At the r²SCAN+rVV10 level, C at the B position (C$_{\mathrm{B}}$) (3-fold site) in MgCrFe$_2$B$_4$ (Pmmm, #47) (1 in 16) (remark: doubtful: the run may have ended in a false, metastable or unconverged electronic or spin state) shows an average DOS within approximately ±0.4 eV of the Fermi level of 0.433 states/eV per atom, a spin polarisation near the Fermi level of -5.09 % and a total magnetization of the cell of 19.49 μB.
At the hybrid DFT (HSE06) level, MgTiRh$_4$Zn$_2$ (P4/mmm, #123) shows an average DOS within approximately ±0.4 eV of the Fermi level of 0.298 states/eV per atom.
According to MGGAC, neutral interstitial C (C$_{\mathrm{i}}$) in VNi$_2$Zn (P4/mmm, #123) (32-atom cell) has an average DOS within approximately ±0.4 eV of the Fermi level of 0.648 states/eV per atom.
At the DFT (PBEsol) level, TiRhPdGa (I-4m2) (remark: doubtful: the average over energy may be far from the value at the Fermi level itself, and can even change the other way) shows an average DOS within approximately ±0.4 eV of the Fermi level of 0.571 states/eV per atom.
At the WC level, Re at the Al position (Re$_{\mathrm{Al}}$) (site 2 of 3) in WAl$_5$ (P6$_3$22, #182) (10% Re) shows an average DOS within approximately ±0.4 eV of the Fermi level of 0.373 states/eV per atom.
At the HISS level, Ti$_3$TaNb$_2$Ru$_6$ (P$\bar{3}$m1, #164) shows an average DOS within approximately ±0.4 eV of the Fermi level of 0.549 states/eV per atom.
According to DFT (r2SCAN), Ir$_3$Al$_4$ (R$\bar{3}$m, #166) has an average DOS within approximately ±0.4 eV of the Fermi level of 0.377 states/eV per atom.
According to hybrid DFT (HSE06), Al substituting for Sn in LaPt3Sn (P2) (1 in 6) has an average DOS within approximately ±0.4 eV of the Fermi level of 0.346 states/eV per atom.
According to r²SCAN+rVV10, Bi at the Si position (Bi$_{\mathrm{Si}}$) (site 1 of 3) in Y$_2$PtNi$_3$Si$_4$ (P$\bar{4}$m2, #115) (1 in 16) has an average DOS within approximately ±0.4 eV of the Fermi level of 0.450 states/eV per atom.
At the DFT (r2SCAN) level, Hf at the Zr position (Hf$_{\mathrm{Zr}}$) in ZrCu$_2$Ga (P6$_3$/mmc, #194) (1 in 8) shows an average DOS within approximately ±0.4 eV of the Fermi level of 0.403 states/eV per atom.
According to r²SCAN+SOC, a neutral Li interstitial in TaSi3C4 (Amm2) (32-atom cell) has an average DOS within approximately ±0.4 eV of the Fermi level of 0.245 states/eV per atom.
According to HSEsol, Ta2IrGa3 (P63/mmc) has an average DOS within approximately ±0.4 eV of the Fermi level of 0.388 states/eV per atom.
At the MS-PBEl level, La$_4$CSe$_3$ (P2/c, #13) shows an average DOS within approximately ±0.4 eV of the Fermi level of 0.380 states/eV per atom.
At the rev-vdW-DF2 level, Ca$_3$Mg$_4$La (P4/mmm, #123) shows an average DOS within approximately ±0.4 eV of the Fermi level of 0.963 states/eV per atom.
At the DFT (r2SCAN) level, a neutral Zn vacancy in BaRh2Zn (R3m) (32-atom cell) shows an average DOS within approximately ±0.4 eV of the Fermi level of 0.886 states/eV per atom.
According to r²SCAN+D3(BJ)-ATM, V$_6$WO$_{12}$ (R$\bar{3}$, #148) has an average DOS within approximately ±0.4 eV of the Fermi level of 0.297 states/eV per atom, a spin polarisation near the Fermi level of 99.88 % and a largest on-site spin moment of 1.597 μB.